Simulation summary

HCl on alpha-cristobalite SiO2(101) bearing 4.9 surface NH2 groups per nm², molecular adsorption, coverage 0.61 nm⁻²
functional: ωB97M-V//r2SCAN+rVV10
remark: not checked against measurements; the surface is metastable, as it has a lower form; at best metastable, as a reacted form is lower in r2SCAN+rVV10
adsorption energy, defined as E(adsorbate/surface) − E(surface) − E(free adsorbate): -0.41 eV

clean (0001) facet of Ru, AlCl3 adsorbed on a full inhibitor layer of (dimethylamino)trimethylsilane (bound by SiMe3(NMe2) → SiC5H14N* + ½ H2; 1.9 per nm²), supercell area of 1.57 nm²
functional: r2SCAN+rVV10
remark: not checked against measurements; the inhibitors move aside, over an unknown barrier
E_ads of the molecule (negative = bound): -1.46 eV

wurtzite ZnO (space group P63mc), Au on Zn's site, charge +2, spin 1/2, about Cs symmetry
functional: HSE
net spin magnetization summed over all Au sites: 0.21 electrons
net spin magnetization summed over all O sites: 0.77 electrons
net spin magnetization summed over all Zn sites: 0.02 electrons

surface reaction PFO_ads → PO_ads + F_ads on single-crystal Rh(111)
functional: harmonic transition-state theory on rev-vdW-DF2
remark: this method missed its lab check on barriers
decadic logarithm of the forward rate coefficient in s⁻¹ at 200 °C: 4.3
decadic logarithm of the forward rate coefficient in s⁻¹ at 300 °C: 5.9
decadic logarithm of the forward rate coefficient in s⁻¹ at 400 °C: 7.0
log10 of the reverse rate constant in s⁻¹ at 300 °C, per site at unit coverages: 8.4

oxygen vacancy near the a-Al2O3/a-InGaZn4O7 interface, 0.4 Å into the amorphous Al2O3 from interface 2, total charge +1, reaction: H in the O vacancy → the vacancy + H on a nearby anion
functional: HISS + transition-state theory with a kT/h prefactor
remark: one path at one site in one model; not checked against measurements
log10 of the forward rate constant (s⁻¹) from the ZPE-corrected barrier at 125 °C: -4.1
log10 of the forward rate constant (s⁻¹) from the ZPE-corrected barrier at 400 °C: 3.1
decadic logarithm of the ZPVE-corrected rate constant of the reverse reaction in s⁻¹ at 125 °C: 5.0
decadic logarithm of the ZPVE-corrected rate constant of the reverse reaction in s⁻¹ at 400 °C: 8.5

ScF3(100) slab at its fivefold-coordinated site, ligand transfer F* + BCl3 → Cl* + BFCl2, which hands Cl to a top Sc atom (originally bonded to 5 F), cell area 1.62 nm²
functional: HSE06-D3(BJ)//r2SCAN+rVV10
remark: not checked against measurements
adsorption energy before reaction (negative if bound): -1.19 eV
energy change of reaction, separated reactants to products after desorption: -0.49 eV
reaction energy from the separated reactants to the adsorbed products, before desorption: -1.72 eV
desorption energy of the volatile product: 1.22 eV

wurtzite GaN, Al_Ga-V_Ga, charge -2, spin 1/2, about C1 symmetry, nucleus: Ga with 4 N at 1.92 to 1.95 Å, 1.93 Å from the atom with the most spin
functional: r2SCAN on HSE06 geometries
remark: the isotropic part lacks core polarization; in a test radical the isotropic part was over 25% off the all-electron value
A_iso(⁶⁹Ga): -98.2 MHz
dipolar hyperfine coupling T(⁶⁹Ga) (A∥ = A_iso + 2T): 3.04 MHz

Ti5Si3 (space group P63/mcm), Ti on Si's site paired with interstitial Si, lowest such form found
functional: RPBE + dilute-defect thermodynamics
remark: not checked against measurements
apparent defect formation energy at 300 °C, stoichiometric composition: 2.50 eV
apparent activation energy of defect formation at 300 °C for a 0.2 at.% Si excess: 3.37 eV
apparent activation energy of defect formation at 300 °C for a 0.2 at.% Ti excess: 1.95 eV